With DFT (r2SCAN), we obtain for a neutral I-site vacancy (V_I) (site 2 of 2) in RbAuI4O12 (space group C2) (36-atom cell) a mean outward shift of the defect site's first shell of neighbours of -0.822 Å and a largest shift of a host atom of 2.017 Å.
Calculations on a (100)-oriented surface of Ag2GaAl6 (space group C2/m) (8.5 Å film) with DFT (PBEsol) yield a density of states within about 0.2 eV of the Fermi level of 0.401 states/eV per atom.
Calculations on NiCuSn2 (space group P-3m1) with BEEF-vdW yield a density of states within about 0.4 eV of the Fermi level of 0.407 states/eV per atom.
With hybrid DFT (HSE06), we obtain for Sr substituting for Ba in BaTeS3 (space group Pnma) (25% Sr) a calculated widest gap near the Fermi level of 2.701 eV and a calculated gap between filled and empty levels of 2.701 eV.
With MS1, we obtain for ZnCd3Si4As8 (space group C2) a hole mass (harmonic mean over directions) of 0.191 m_e.
Calculations on a Sb-for-Se substitution (Sb_Se) in chalcopyrite AgAlSe2 (space group I-42d) (1 in 16) with DFT (LDA) yield a calculated gap between filled and empty levels of 0.139 eV.
Calculations on a neutral Hf vacancy (site 4 of 4) in Hf4NbC2N3 (space group Cm) (30-atom cell, from the pure elements) with r²SCAN+SOC (remark: doubtful: it includes the strain energy of another functional's geometry) yield a formation energy of 3.61 eV.
Calculations on Fe7Ir (space group I4/mmm) with PBEsol+SOC yield a magnetic moment of 2.27 μB per atom.
Calculations on a (11-20)-oriented surface of Sc4IrCu2In (space group R-3m) (7.0 Å film) with DFT (r2SCAN) yield a surface energy of 1.36 J/m².
With GAM, we obtain for Zn substituting for Al (14-fold site) in Ru2PtAl3 (space group Cmmm) (1 in 12) (remark: doubtful: it includes the strain energy of another functional's geometry) a substitution energy of 1.49 eV.
With hybrid DFT (HSE06), we obtain for a (001)-oriented surface of NaCdAs (space group Pnma) (4.0 Å film) a calculated smallest direct gap of 1.196 eV.
With DFT (PBEsol), we obtain for Ni substituting for Al in ScAl2Si (space group P4/mmm) (1 in 16) a density of states within about 0.4 eV of the Fermi level of 0.430 states/eV per atom.
With HISS, we obtain for CaGa2SnO6 (space group R-3) a volume of 12.7 Å³ per atom.
With HSE12s, we obtain for CoCuSn4 (space group P4/mmm) a calculated band gap of 0.00 eV.
With DFT (r2SCAN), we obtain for the (100) surface of Zr8Au (space group I4/mmm) (14.3 Å film) a surface energy of 1.81 J/m².
With PBEsol+DMFT, we obtain for a neutral Fe-site vacancy (V_Fe) in Ti2FeIr (space group P4/mmm) (32-atom cell) a largest lasting moment of a d shell in the paramagnet of 0.631 μB and a largest instantaneous moment of a d shell of 1.773 μB.